Simulation summary

- OH-covered a-InGaZnO4 with 6.9 OH nm⁻², reaction O-SiH2(NHtBu)* + H2O → O-SiH2(OH)* + tBuNH2 (co-reactant's ligand exchange; following O-H* + SiH2(NHtBu)2 → O-SiH2(NHtBu)* + tBuNH2; the grafted Si is bonded to one O of the surface), 1.16 nm² surface cell: r2SCAN+rVV10 (remark: not checked against measurements; one patch of a glass that a learned potential made) adsorption energy of the reactant before it reacts (negative values mean binding) -0.71 eV, ΔE_rxn from the separated reactants to the separated products -0.41 eV, reaction energy excluding product desorption (separated reactants to adsorbed products) -1.03 eV, E_des of the gaseous product 0.61 eV
- amorphous SiO2 with 4.1 OH per nm², reaction O-H* + Hf(NMe2)4 → O-Hf(NMe2)3* + HNMe2 (Hf(NMe2)4 = tetrakis(dimethylamido)hafnium) at a full inhibitor layer of acetic acid (bound by AcOH + OH* → C2H3O2* + H2O; 3.4 per nm²), less one molecule per cell,, 1.45 nm² cell, gas at 10 Pa: transition-state theory on ωB97M-V//r2SCAN+rVV10 (remark: not checked against measurements; one patch of a glass that a learned potential made; the slab has a lower form; with estimated vibrations) Arrhenius activation energy for desorption of the gaseous product at 250 °C 0.98 eV, log10 of the first-order rate constant for desorption of the gaseous product in s⁻¹ at 250 °C 7.4
- the reaction Ru(dmbd)(CO)3* → Ru(CO)3* + dmbd* on Ru(10-15), dmbd: 2,3-dimethylbutadiene: harmonic transition-state theory on RPBE//rev-vdW-DF2 (remark: the path may rise further; it probably has a faster way to split; only an estimate, as no saddle converged) 200 °C forward rate constant, log10(k/s⁻¹) 3.3, 300 °C forward rate constant, log10(k/s⁻¹) 5.2, 400 °C forward rate constant, log10(k/s⁻¹) 6.5, 300 °C reverse rate constant per site at unit coverages, log10(k/s⁻¹) -14.0, reactive sticking coefficient at 300 °C (log10) -3.6
- a-HfO2 surface, no adsorbates, etch step *HfBr + HBr(g) → *HfBr-Br + H (on 1 O) (HBr splitting its H-Br bond; once the site has reacted with 1 HBr), 1.19 nm² surface cell: transition-state theory on RPBE//r2SCAN+rVV10 (remark: not checked against measurements; a barrierless path may exist; a lower path may exist; one patch of a glass that a learned potential made) log10 of the reaction rate per free site (s⁻¹) from the gas at 1 Torr and 25 °C -11.1, log10 of the reaction rate per free site (s⁻¹) from the gas at 1 Torr and 250 °C -5.7, log10 of the reaction rate per free site (s⁻¹) from the gas at 1 Torr and 600 °C -2.7